Simulation summary

Formula & Space group & System & Theory & Density of electronic states g(E) within roughly 0.4 eV on either side of the Fermi level [states/eV per atom] \\
\hline
tetragonal Y$_2$Ni$_4$AuAs$_3$ & P$\bar{4}$m2 & neutral antisite yttrium on the nickel sublattice (YNi) (site 1 of 3), simulation box of 30 atoms & r2SCAN meta-GGA & 0.461 \\
hexagonal LaPd$_3$In$_2$ & P6$_3$/mmc & - & DFT-LDA & 0.531 \\